Calculated properties

| Formula | System | Theory | Electronic density of states near the Fermi level (within about 0.4 eV) [states/eV per atom] |
|---|---|---|---|
| D022 NbAl3 | substitutional Ge on the Al site (site 2 of 2), site fraction 1/27 | PBEsol | 0.186 |